Simulation summary

We ran r²SCAN+rVV10 on a C atom (in a molecule with no bond to the surface; bonded to N and 2 C; C-N 1.35 Å, C-C 1.39 to 1.41 Å) of intact adsorbed benzotriazole on (0001) face of beta-Si$_3$N$_4$ bearing 6.0 NH$_2$ and 6.0 NH species per square nanometre (coverage 0.67 per nm²) and found that its vertical offset Δz from the highest non-H atom of the pre-adsorption surface is 2.5 angstrom. We ran HSE06 on N on O's site next to N on O's site in ZrSiO4 (space group I41/amd) (charge +1, spin 1/2, about C1 symmetry, nucleus: O with 1 Si at 1.61 Å and 2 Zr at 2.15 to 2.31 Å, 2.83 Å from the atom with the most spin) (remark: a lower, rearranged state exists) and found that its integrated p spin density inside the atomic PAW sphere is 0.012 electrons. When an O atom (bonded to 3 In and 1 Ga; 3.13 Å from the defect) at an O vacancy holding one H (charge +1; as H on metal; the missing O was bonded to 2 In and 1 Ga; nearest metals Ga at 1.7 Å, In at 2.2 Å, In at 2.3 Å, In at 3.6 Å and In at 3.7 Å) in amorphous indium gallium oxide with an atomic In:Ga ratio of 1:1 is calculated with r2SCAN (remark: such values missed their lab check; a learned potential made the glass), the NQCC C_Q for ¹⁷O is 1.34 MHz and the η (EFG) is 0.73. We ran r²SCAN + one-dimensional multiphonon theory with HSE06 coupling on P at the O position in beta-Ga$_2$O$_3$ (on the O site with 3 Ga neighbours at a mean 1.91 Å, net spin 1 μB at charge 0 and 0 μB at charge -1) (remark: one charge is never the lowest (negative U); depends on where the coupling is taken; such values missed their lab check badly, and real capture can be far faster) and found that its direct non-radiative multiphonon capture cross-section for electrons at 300 K, defect initially in charge state 0 is 3.4e-15 cm². We ran r2SCAN on the As–B complex (As$_{\mathrm{N}}$–B$_{\mathrm{Ga}}$) in Ga1 N1 (charge +2, C1 symmetry) and found that its interatomic distance d_B–N from the defect B, averaged over 3 adjacent N atoms is 1.540 angstrom and its total spin moment m$_{spin}$ is 0 μB. We ran transition-state theory with Eckart tunneling on PW6B95-D3(BJ)//ωB97X-D3(BJ) on the gas-phase protolysis WO2Cl2 + CH3C(O)OH → WO2(CH3C(O)O)Cl + HCl (remark: the same calculation in ωB97M-V missed its lab check on rates; a lower saddle may exist) and found that its log10 of the high-pressure-limit rate constant (cm³ molecule⁻¹ s⁻¹) at 100 °C is -18.8, its log10 of the high-pressure-limit rate constant (cm³ molecule⁻¹ s⁻¹) at 200 °C is -18.0, its log10 of the high-pressure-limit rate constant (cm³ molecule⁻¹ s⁻¹) at 300 °C is -17.4 and its log10 of the high-pressure-limit rate constant (cm³ molecule⁻¹ s⁻¹) at 400 °C is -16.9. When an ordered monolayer of the phosphonic acid C6H6F9O3P (R-PO(OH)2 → RPO3H* + ½ H2, R = 1H,1H,2H,2H-perfluorohexyl) on clean RuAl(110) (2.28 molecules per nm², 2 per cell) is calculated with r²SCAN+rVV10 on rev-vdW-DF2 geometries (remark: this kind of calculation missed its lab check; r2SCAN+rVV10's magnetism here may be an artefact; such changes were mostly too negative), the work function shift relative to the uncoated surface is -0.21 eV. When the WOCl$_4$···CH$_3$SH precursor complex on the gas-phase protolysis pathway to WO(CH$_3$S)Cl$_3$ + HCl (singlet) is calculated with PW6B95-D3(BJ)//ωB97X-D3(BJ) (remark: not checked against measurements), the enthalpy at 298 K with respect to the infinitely separated reactants is -58.5 kJ/mol. We ran r2SCAN on the Mg–Ti complex (Mg$_{\mathrm{Si}}$–Ti$_{\mathrm{Si}}$) in 4H-SiC (4H polytype, charge -2, C1 symmetry, local vibrational mode: the 3rd highest of 5, mostly of atoms other than the defect's Mg, in a phonon gap) (remark: its lab check passed, but had no case like this) and found that its harmonic isotopic frequency shift on replacing ²⁴Mg with ²⁶Mg at the defect's Mg site is -2.1 cm-1. When an N vacancy near the interface of Si3N4 on the polar faces of Al0.25Ga0.75N (1.8 Å into the amorphous Si3N4 from interface 2, the N face, (000-1), of Al0.25Ga0.75N against Si3N4, total charge +2, reaction: H in the N vacancy → the vacancy + H on a nearby anion) is calculated with HISS (remark: one path at one site in one model; not checked against measurements), the E$_a$ (forward) is 3.30 eV, the reverse energy barrier is 1.42 eV and the energy of reaction (final minus initial state) is 1.88 eV. We ran transition-state theory with Eckart tunneling on CCSD(T)//ωB97X-D3(BJ) on MoO$_2$F$_2$(g) + CH$_3$CH(CH$_3$)OH(g) → MoO$_2$(CH$_3$CH(CH$_3$)O)F(g) + HF(g) (remark: the same calculation in ωB97M-V missed its lab check on rates; its basis overbinds saddles with such heavy atoms, so the barrier is probably too low) and found that its log10 of the high-pressure-limit rate constant (cm³ molecule⁻¹ s⁻¹) at 100 °C is -14.5, its log10 of the high-pressure-limit rate constant (cm³ molecule⁻¹ s⁻¹) at 200 °C is -14.7, its log10 of the high-pressure-limit rate constant (cm³ molecule⁻¹ s⁻¹) at 300 °C is -14.8 and its log10 of the high-pressure-limit rate constant (cm³ molecule⁻¹ s⁻¹) at 400 °C is -14.9. We ran LAK on r²SCAN geometries on an In atom (bonded to 5 O; 2.67 Å from the defect) at an O vacancy (charge +2; the missing O was bonded to 2 In and 2 Zn; nearest metals In at 2.4 Å, In at 2.7 Å, Zn at 2.7 Å, Zn at 2.7 Å and Zn at 2.7 Å) in amorphous indium zinc oxide with an atomic In:Zn ratio of 1:1 (remark: such values missed their lab check, which had only other elements; a learned potential made the glass) and found that its C_Q (e²qQ/h) of ¹¹⁵In is -212 MHz. When tetragonal (P42/nmc) Hf$_{0.5}$Zr$_{0.5}$O$_2$ co-doped with 6.25 at.% Al and 6.25 at.% Ta (cation basis) (clamped to the polar phase's (001) plane at 0% biaxial strain, in its own lowest orientation, one quasi-random Hf14Zr14Al2Ta2O64 cell) is calculated with PBEsol (remark: the same calculation in r2SCAN+rVV10 missed its lab check; the tetragonal cell is distorted, and is tetragonal only on average), the energy relative to the polar orthorhombic Pca2_1 film is 21.4 meV per formula unit. When the etch step (*Si)2(*SiBr)SiBr + H2O(g) + H2O(g) → (*Si)2(*SiBr)Si(OH) + HBr(g) + H2O(g) (H2O replacing Br, with a second H2O as the proton's relay) on (2×1) Si(100) with one bromine atom chemisorbed on each atom of the surface dimers (1.18 nm² cell) is calculated with rev-vdW-DF2//r²SCAN+rVV10 (remark: not checked against measurements), the energy change on co-adsorbing the two unreacted molecules (negative means bound) is -0.57 eV, the reaction energy from separated reactants to separated products is 0.18 eV, the E(adsorbed products) − E(separated reactants) is -0.57 eV and the ΔE for desorbing both volatile reaction products is 0.75 eV. When F diffusion from a deeper to a shallower site at Si/Ti-terminated TiSi(210) (axes b < c < a, the most weakly bound atom of an adsorbed layer of 10.3 F atoms/nm² (10 per cell), with the others left on the surface, from its most stable site 2.15 to 4.3 Å deep to that up to 2.15 Å deep) is calculated with r²SCAN+rVV10 on rescaled rev-vdW-DF2 geometries (remark: not checked against measurements; not the effective barrier, as the route passes a lower minimum that would trap the atom), the saddle-point energy relative to the initial site, ZPE not included is 0.85 eV. We ran PW6B95-D3(BJ)//ωB97X-D3(BJ) on the gas-phase protolysis TaBr5 + CH3SH → Ta(CH3S)Br4 + HBr (remark: the same calculation in ωB97M-V missed its lab check on transition metals' reaction enthalpies) and found that its Δ$_r$H(298 K) is 15.8 kJ/mol.